crystal	space group	theory	remark	result
CoAl2Si	Pna21	r²SCAN	-	density ρ 4.38 g/cc; signed distance to the hull of all other phases (positive above) 60 meV/atom; cohesive energy of the solid 4.44 eV per atom; DOS at the Fermi level 0.32 per eV per atom
lithium iron(III) pyrophosphate	P21/m	r2SCAN+U	-	density ρ 3.66 g/cc; signed distance to the hull of all other phases (positive above) 174 meV/atom
CrNb11N6	Cm	r²SCAN	the magnetic order is undecided	highest magnetic moment on any atom 2.09 Bohr magnetons; net magnetization 0.00 T; modulus of the electron spin polarization P(EF) 0.00 %; energy gain of the FM state over the most stable alternative spin configuration -2 meV per magnetic atom
TiW2Fe	Fm-3m	r²SCAN	-	average volume per atom 15 Å³/atom